{"formula": "α-Al2O3", "case": "point defect Be_Al, spin-1 center in the +1 charge state, symmetry close to C1", "xc": "HSE06 hybrid DFT", "net spin on all the Al atoms [electrons]": -0.04, "net spin on all the Be atoms [electrons]": 0.00, "net spin on all the O atoms [electrons]": 2.04}